{"formula": "FeLiK₂H₆", "sg": "P4/mmm", "xc": "GGA-PBEsol", "net spin moment [μB/atom]": 0.24}
{"formula": "AlFe₂", "sg": "Cmmm", "xc": "GGA-PBE", "net spin moment [μB/atom]": 0.00}
{"formula": "Na2OsBr6", "sg": "Fm-3m", "xc": "HSEsol", "net spin moment [μB/atom]": 0.22}
{"formula": "Mo₂CrBa₄O₁₂", "sg": "R3̄m", "xc": "r2SCAN meta-GGA", "net spin moment [μB/atom]": 0.10}